Computed values

At the SevenNet-l3i5 (machine-learned potential) level, ordered RuP$_{0.5}$As$_{0.5}$ in No. 26 shows a cell volume per atom of 14.9 Å³ per atom. At the DFT (PBEsol) level, TaNbAsP in No. 44 shows a cell volume per atom of 16.3 Å³ per atom.